Calculated properties

r2SCAN+rVV10 run on NaScPo2 [R-3m, No. 166] finished: energy above the convex hull = 0.0 meV atom⁻¹, cohesive energy per atom = 3.68 eV per atom, crystal density = 6.57 g/cc, formation energy E_f calculated with spin–orbit coupling (SOC) = -1.021 eV per atom